Compound; System; Theory; Remark; ΔG of the product complex vs. separated reactants (25 °C) [kJ/mol]
the aqueous cleavage of the Si-Ge bond of SiH(GeH3)(OH)-GeH3 (a cluster model of SiGe) by OH⁻; 3 further explicit waters, etchant at 1 mol/L, associative path; PBE0-D3(BJ)/SMD//B3LYP-D4; this method missed its lab check; -75.4
the aqueous cleavage of the Si-N bond of Si(NH2)3-NHSi(NH2)3 (a cluster model of silicon nitride) by water; 3 further explicit waters, in pure water, associative path; ωB97M-V/SMD//B3LYP-D4; this method missed its lab check; -48.9
aqueous cleavage of the Si-H bond of Si(BH3⁻)(SiH3)(OH)-H (a cluster model of silicon with boron) by OH⁻; 3 extra explicit H2O, [etchant] = 1 M, associative pathway; ωB97M-V/SMD//B3LYP-D4; "this method missed its lab check; continuum solvation is poor at so high a charge"; -61.5
F⁻-assisted hydrolysis of the Si–Si bond in the silicon cluster model Si(SiH3)(OH)2-SiH3 in aqueous solution; 3 extra explicit H2O, [etchant] = 1 M, associative pathway; ωB97M-V/SMD//B3LYP-D4; this method missed its lab check; -103.4
the aqueous cleavage of the Ge-Ge bond of Ge(GeH3)(OH)2-GeH3 (a cluster model of germanium) by OH⁻ with N(CH3)4⁺; 3 further explicit waters, etchant at 1 mol/L, its parts already together, associative path; ωB97M-V/C-PCM//B3LYP-D4; this method missed its lab check; -19.0
the aqueous cleavage of the Si-N bond of Si(NHSiH3)2(OH)-NHSiH3 (a cluster model of silicon nitride) by HF with H3O⁺; 3 further explicit waters, etchant at 1 mol/L, its parts already together, associative path; r2SCAN-D4/SMD//B3LYP-D4; this method missed its lab check; -57.7
aqueous reaction Ge(OH)3-OH + HF2⁻ (Ge–O bond scission); 3 extra explicit H2O, [etchant] = 1 M, associative pathway; PBE0-D3(BJ)/SMD//B3LYP-D4; this method missed its lab check; -6.3
Ti–O bond cleavage in Ti(OH)3-OTi(OH)3 (TiO2 cluster model) by HF2⁻ and NH4⁺ in aqueous solution; explicit solvation by 3 extra waters, 1 molar etchant in preassociated form, bond from metal to entering group formed first; PBE0-D3(BJ)/SMD//B3LYP-D4; "this method missed its lab check; includes the metal's uptake of water; the metal may hold too few waters; forms with a further bridge, which can be much lower, were left out"; -19.2
the aqueous cleavage of the Si-N bond of Si(NH2)2F-NHSiH3 (a cluster model of silicon nitride) by F⁻ with NH4⁺; 3 further explicit waters, etchant at 1 mol/L, its parts already together, associative path; ωB97M-V/C-PCM//B3LYP-D4; this method missed its lab check; -63.7
breaking of the Hf-O bond by aqueous F⁻ in hafnium silicate modeled as the cluster Hf(OH)3-OSi(OH)3; extra explicit waters: 3, etchant: 1 M, path: new group binds to the metal first; ωB97M-V/SMD//B3LYP-D4; "this method missed its lab check; includes the metal's uptake of water; the metal may hold too few waters; forms with a further bridge, which can be much lower, were left out"; -49.3
the aqueous cleavage of the Si-N bond of Si(NH2)2F-NHSiH3 (a cluster model of silicon nitride) by HF2⁻; no further explicit waters, etchant at 1 mol/L, associative path; ωB97M-V/SMD//B3LYP-D4; "this method missed its lab check; with so few waters the separated reactants lie too high, so the etchant seems too reactive"; -50.5
aqueous-phase scission of the germanium–oxygen bond in GeCl(OH)2-OGeH3 (a molecular model for GeO2) by the OH⁻ ion; 3 extra explicit H2O, [etchant] = 1 M, associative pathway; LC-ωPBE-D3(BJ)/SMD//B3LYP-D4; this method missed its lab check; -29.4
water-induced splitting of the Si–N linkage of Si(NH2)2F-NHSiH3 (a molecular model of silicon nitride) in aqueous media; no further explicit waters, etchant at 1 mol/L, associative path; LC-ωPBE-D3(BJ)/SMD//B3LYP-D4; this method missed its lab check; -20.1
aqueous-phase scission of the silicon–oxygen bond in Si(OH)2F-OSi(OH)3 (a molecular model for SiO2) by the H2F3⁻ ion; 3 extra explicit H2O, [etchant] = 1 M, associative pathway; PBE0-D3(BJ)/SMD//B3LYP-D4; this method missed its lab check; -8.7
Si–Ge bond-breaking step for Si(OSiH3)3-GeH3 + OH⁻ in aqueous solution (cluster model of the SiGe underlying the native oxide); 3 extra explicit H2O, [etchant] = 1 M, associative pathway; PBE0-D3(BJ)/SMD//B3LYP-D4; this method missed its lab check; -98.8
Si-Si bond cleavage in SiH(OH)2-SiH3 (a cluster model of silicon) by OH⁻ in aqueous solution; 3 extra explicit H2O, [etchant] = 1 M, associative pathway; ωB97M-V/C-PCM//B3LYP-D4; this method missed its lab check; -125.6
rupture of the Si–N linkage upon H2PO4⁻ attack on Si(NHSiH3)2F–NHSiH3 (a molecular model of silicon nitride) in aqueous media; 3 extra explicit H2O, [etchant] = 1 M, associative pathway; ωB97M-V/C-PCM//B3LYP-D4; this method missed its lab check; 1.0
HCl-mediated splitting of the Ti–O bond in the Ti(OH)3-OSi(OH)3 cluster model of titanium silicate in aqueous media; explicit solvation by 3 extra waters, 1 molar etchant in preassociated form, bond from metal to entering group formed first; ωB97M-V/SMD//B3LYP-D4; "this method missed its lab check; includes the metal's uptake of water; the metal may hold too few waters; forms with a further bridge, which can be much lower, were left out"; 9.9
H2PO4⁻-assisted Si–O hydrolysis step in the aqueous etching of SiO2 (modeled by the Si(OH)2F-OSi(OH)3 cluster); 3 extra explicit H2O, [etchant] = 1 M, associative pathway; r2SCAN-D4/SMD//B3LYP-D4; this method missed its lab check; -13.5
aqueous-phase scission of the silicon–germanium bond in SiF3-GeH3 (a molecular model for SiGe) by the HF2⁻ ion; 3 extra explicit H2O, [etchant] = 1 M, associative pathway; LC-ωPBE-D3(BJ)/SMD//B3LYP-D4; "this method missed its lab check; a structure keeps a stray imaginary mode"; -130.7
aqueous-phase silicon–nitrogen bond scission by two HF in silicon nitride modeled as the Si(NH2)3-NH2 cluster; microsolvated by 3 additional H2O, c(preassociated etchant) = 1 mol/L, associative path; PBE0-D3(BJ)/SMD//B3LYP-D4; this method missed its lab check; -117.7
Si–N bond cleavage in the silicon nitride cluster model Si(NHSiH3)2(OH)-NHSiH3 by HF with H3PO4 in aqueous solution; microsolvated by 3 additional H2O, c(preassociated etchant) = 1 mol/L, associative path; r2SCAN-D4/SMD//B3LYP-D4; this method missed its lab check; -44.1
aqueous-phase scission of the silicon–tin bond in SiH3-SnH3 (a molecular model for SiGeSn) by the HF2⁻ ion; 3 extra explicit H2O, [etchant] = 1 M, associative pathway; r2SCAN-D4/SMD//B3LYP-D4; this method missed its lab check; -44.5
aqueous-phase hydrolysis of the B-O linkage by H3O⁺ in the B(OH)2-OB(OH)2 cluster representing B2O3; 3 extra explicit H2O, [etchant] = 1 M, associative pathway; PBE0-D3(BJ)/SMD//B3LYP-D4; "this method missed its lab check; probably too high, as the hydronium must stay beside the bond"; 23.0